{"compound": "Ag3 Nb1 S2 Se1 Te1", "space_group": "Cm", "system": "+2% equibiaxial strain in (001), other strain components zero", "method": "r²SCAN+D3(BJ)-ATM", "theoretical min. direct gap [eV]": 1.928}